Computed values

With PBEsol, we obtain for Ta2NbN3 (P-6) a cell parameter a of 5.189 Å and a lattice constant c of 2.895 Å.
With PET-OMat-S+D3(BJ) (machine-learned potential), we obtain for a two-dimensional crystal of BiSbSeTe2 (C2/m) (thickness 1 layer) a formation enthalpy of -0.18 eV/atom.
With LDA, we obtain for a two-dimensional crystal of tetragonal SnO (thickness 1 layer) an ionisation energy of 5.49 eV. When SnO (P4/nmm) is measured, the ionisation energy is 4.65 eV (film, p-type, measured in air, photoelectron spectroscopy in air).
Calculations on Sn2SiGeO8 (Immm) with r2SCAN yield a B_0 of 243 GPa.
With WC, we obtain for Cd2HgS2Se(11-20) surface (P3m1) (4.3 Å slab) (remark: doubtful: it includes the strain energy of another functional's geometry) a γ_surf of 0.25 J/m^2.
With PBE, we obtain for YCl3 (Pm-3m) a theoretical energy gap of 3.98 eV.
Calculations on the (11-20) surface of InGa3AlP5 (R3m) (7.8 Å film) with PBEsol yield an ionisation energy of 5.45 eV.
With r²SCAN+rVV10, we obtain for the (100) surface of Y3Ru (Pnma) (7.2 Å film) a WF of 2.68 eV.
Calculations on MgZnHf2O6 (R3) with PW91 yield a theoretical energy gap of 4.35 eV.
With PBEsol, we obtain for antimony replacing sulfur in sulvanite-type Cu3TaS4 (P-43m) (1/16 substitution) a cell parameter a of 5.443 Å, an average nearest-neighbor distance at the 4-coordinate dopant site of 2.619 Å and a change in average atomic volume of 1.497 %.
With PBE, we obtain for CuAlNCl(11-20) surface (P3m1) (4.9 Å slab) a γ_surf of 0.91 J/m^2.
With HSE06@PBE, we obtain for Ga2Al3P2As3 (Imm2) a theoretical energy gap of 1.98 eV.
With PBEsol, we obtain for CoNiSi4(101) surface (P4/mmm) (9.2 Å slab) a nearest-neighbor distance averaged over all atoms of 2.288 Å, a film thickness t from the outermost nuclear positions of 7.619 Å and a min. internuclear distance of 2.261 Å.
With LDA, we obtain for ordered Sn0.25Si0.75(11-20) surface (P3m1) (4.1 Å film with H-terminated surfaces) a CBM depth below vacuum of 2.97 eV.
Calculations on lead replacing indium in cubic In2Ge2O7 (1/8 substitution) with PBE (remark: doubtful) yield a cell spin magnetic moment of 0.106 Bohr magnetons and a maximum spin magnetic moment on a single atom of 0.027 Bohr magnetons.
Calculations on HfO2(100) surface (P42/nmc) (5.3 Å slab) with PBE yield a CBM depth below vacuum of 1.95 eV. In experiments on HfO2 (phase not stated), the electron affinity is 2.7 eV.
With PBEsol, we obtain for a neutral Si vacancy (site 1 of 7) in W2Mo2GeSi7 (Pm) (24-atom cell, from the pure elements) a defect formation energy of 2.89 eV.
Calculations on a neutral zirconium-site vacancy in ordered Hf0.5Zr0.5O2 (P-4m2) (24-site supercell, all Δμ = 0 relative to the elemental phases) with PBEsol (remark: doubtful: it includes the strain energy of another functional's geometry) yield a defect formation energy of 16.65 eV.
With PBE+D3, we obtain for a neutral Au vacancy (next to 7 In and 1 Sn) in Au2In3Sn (R3m) (24-atom cell, from the pure elements) (remark: doubtful: it includes the strain energy of another functional's geometry) a defect formation energy of 0.82 eV.
Calculations on SnBiSbSe4 (R3m) with rVV10 yield a mean atomic volume of 28.9 A^3/atom.
With PW91, we obtain for RhSi(010) surface (P21/c) (9.2 Å slab) (remark: doubtful: it includes the strain energy of another functional's geometry) a γ_surf of 1.67 J/m^2.
Calculations on the (100) surface of SiSn (Pmm2) (14.9 Å film, hydrogen-capped) with r2SCAN yield an ionisation energy of 4.59 eV.
With HSE06, we obtain for Cs2AgYCl6 (Fm-3m) a theoretical max. energy gap near E_F of 5.556 eV and a theoretical E_gap (HOMO-LUMO) of 5.556 eV.
With r2SCAN, we obtain for a (100) film of Mn2AlSb (about 10 Å thick (on the ordered crystal's own axes), with Bi for the outermost Sb) a magnetic moment of 1.61 μB/atom.